PBE predicts that C6MoTa5 in Cmmm has an E_f of -0.5 eV/atom.